Calculated properties

Within DFT (r2SCAN), WMo$_2$Cr$_3$ (space group Cmmm) is found to have a density of electronic states at ε$_F$ of 0.46 per eV per atom.
Within DFT (r2SCAN), Y$_3$CBi (space group Cmcm) is found to have a principal EFG component V$_{zz}$ at the C site of -0.51 ×10²¹ V/m², an asymmetry parameter η of the C EFG tensor of 0.27, a principal EFG component V$_{zz}$ at the Bi site of -8.16 ×10²¹ V/m², an asymmetry parameter η of the Bi EFG tensor of 1, a Bi NQCC (absolute value) of 83.3 MHz and a highest zero-field quadrupole resonance frequency of the Bi nuclei of 12.7 MHz.
huntite-type cerium scandium borate was studied in r2SCAN+U shifted to the HSE06 gap, where its direct optical absorption onset E$_{onset}$ at 1 μm⁻¹ equals 5.91 eV, its calculated energy difference ΔE (absorption onset minus band gap) equals 1.13 eV, its direct optical absorption onset E$_{onset}$ at 10 μm⁻¹ equals 8.04 eV, its direct absorption coefficient at 589 nm equals 0.00 per μm and its photovoltaic efficiency limit of a 0.5 μm film from direct optical transitions equals 0.0 %.
Mn3Pt12In (space group P4/mmm) was studied in DFT (r2SCAN), where its Mn-projected spin moment magnitude from a calculation with spin-orbit coupling equals 4.05 μ_B and its total spin magnetization with SOC equals 13.39 μB per formula unit.
Within r2SCAN+U, Ba2CuZnMn2F14 (space group C2/c) is found to have a site-projected magnetic moment of Cu of -0.76 μ_B and a site-projected magnetic moment of Mn of 3.26 μ_B.
Within DFT (r2SCAN), RbNTeO$_3$F$_4$ (space group P-1) is found to have an electron m* at 9° relative to [1−11] of 3.6 m_0, an electron m* at 15° relative to [1−1−1] of 12 m_0 and an electron m* at 15° relative to [110] of 48 m_0.
ZnIr$_2$Te$_4$ (space group Fd-3m) was studied in r2SCAN+rVV10, where its B$_0$ equals 86 GPa.
Fe$_2$RhPd$_2$Pt (space group Pmc2$_1$) was studied in DFT (r2SCAN), where its saturation magnetization equals 1.20 T and its spin polarisation at the Fermi level equals -50 %.